{"compound": "Ag6 F12 Ta1", "space_group": "R-3", "method": "DFT-HSE06", "sizes of the largest moments within atomic spheres (Ag) [μB]": 0.11}
{"compound": "Cd2 Cl12 Tl5", "space_group": "C2/m", "method": "DFT-HSE06", "sizes of the largest moments within atomic spheres (Tl) [μB]": 0.16}
{"compound": "Ni5O4(AsO4)2", "space_group": "C2", "method": "DFT-HSE06", "sizes of the largest moments within atomic spheres (Ni) [μB]": 1.72, "sizes of the largest moments within atomic spheres (O) [μB]": 0.35}
{"compound": "Li2RhO3 (lithium rhodate(IV))", "space_group": "Fddd", "method": "DFT-HSE06", "sizes of the largest moments within atomic spheres (Rh) [μB]": 0.60, "sizes of the largest moments within atomic spheres (O) [μB]": 0.13}
{"compound": "Bi3 O14 P3", "space_group": "C2", "method": "DFT-HSE06", "sizes of the largest moments within atomic spheres (O) [μB]": 0.56}
{"compound": "Ta2 Te6 Ti1", "space_group": "C2/m", "method": "DFT-HSE06", "sizes of the largest moments within atomic spheres (Ta) [μB]": 0.42, "sizes of the largest moments within atomic spheres (Ti) [μB]": 0.14}
{"compound": "FeTaO4 (iron(III) tantalate)", "space_group": "Cmm2", "method": "DFT-HSE06", "sizes of the largest moments within atomic spheres (Fe) [μB]": 4.05, "measured": "FeTaO4 (P42/mnm): ordered moment 2.96 μB (for Fe, 77 K)"}
{"compound": "Ir1 O7 Pr3", "space_group": "Cmcm", "method": "DFT-HSE06", "remark": "4f moments left out", "sizes of the largest moments within atomic spheres (Ir) [μB]": 0.92, "sizes of the largest moments within atomic spheres (O) [μB]": 0.13}